First-principles data

r2SCAN+rVV10 run on a shorted capacitor of tetragonal (P4mm) KNbO3 (001) between V(001) electrodes, 17 cation planes thick, ending in NbO2, bcc V strained to fit the film, abrupt single-domain model, planes counted from the interface that the polarization points away from (remark: not checked against measurements; the electrode is strained by up to 5.8%) finished: out-of-plane polar cation–anion displacement δz in cation plane 7 = 0.12 angstrom, out-of-plane polar cation–anion displacement δz in cation plane 8 = 0.07 angstrom, out-of-plane polar cation–anion displacement δz in cation plane 9 = 0.12 angstrom, out-of-plane polar cation–anion displacement δz in cation plane 10 = 0.07 angstrom, out-of-plane polar cation–anion displacement δz in cation plane 11 = 0.12 angstrom, out-of-plane polar cation–anion displacement δz in cation plane 12 = 0.07 angstrom
r2SCAN+rVV10 run on short-circuited TiB2/wz-Al0.75Sc0.25N/TiB2 heterostructure (Ti-terminated electrodes, all layers (0001)-oriented), 8 cation planes thick, ordered alloy with zigzag chains of the rarer cation, AlB2-type TiB2 strained to fit the film, abrupt single-domain model, planes counted from the interface that the polarization points away from (remark: not checked against measurements; the electrode is strained by up to 6.8%) finished: out-of-plane polar cation–anion displacement δz in cation plane 7 = 0.56 angstrom, out-of-plane polar cation–anion displacement δz in cation plane 8 = 0.53 angstrom